* LaCuSb<sub>2</sub> [P4/nmm], wavelength: 633, thickness: 10: PBEsol lowest principal plasma energy 1.79 eV, reflectance (633 nm) 50 %, −ε<sub>1</sub>/ε<sub>2</sub> at 633 nm 0.00, CIE 1976 lightness (L*) 76, redness (a*) 2, b* component in CIE L*a*b* color space -3